{"formula": "SnSiGe2", "sg": "Pm", "case": "+2% uniaxial strain along [010]", "xc": "r2SCAN", "density of electronic states g(E) within roughly 0.2 eV on either side of the Fermi level [states/eV per atom]": 0.024, "ΔE vs. the undeformed cell [meV atom⁻¹]": 3.409, "uniaxial stress (+ tensile, − compressive) [GPa]": 2.139}
{"formula": "SnAgIn", "sg": "P4/nmm", "xc": "N12", "density of electronic states g(E) within roughly 0.2 eV on either side of the Fermi level [states/eV per atom]": 0.358}